Computed values

single Pd adatom on Si(111), with one CH3 on each top Si atom, without surface reaction by HSE06+D3(BJ)//r2SCAN+rVV10 (remark: the same calculation in r2SCAN+rVV10 missed its lab check; may include a change of the surface itself; an atom lies within the surface; a lower structure may have been missed) -> binding energy against the free atom (positive if bound) 3.15 eV